First-principles data

We ran r²SCAN on K2ZnSi2O6 (space group C2221) and found that its vibrational free energy (50 K) is 76 meV/atom, its vibrational free energy (100 K) is 74 meV/atom, its vibrational free energy (200 K) is 63 meV/atom, its vibrational free energy (298 K) is 45 meV/atom, its vibrational free energy (600 K) is -44 meV/atom and its vibrational free energy (1000 K) is -216 meV/atom.
We ran r2SCAN+rVV10 on cubic AsBaPt and found that its vibrational free energy (50 K) is 21 meV/atom, its vibrational free energy (100 K) is 14 meV/atom, its vibrational free energy (200 K) is -14 meV/atom, its vibrational free energy (298 K) is -54 meV/atom, its vibrational free energy (600 K) is -219 meV/atom and its vibrational free energy (1000 K) is -497 meV/atom.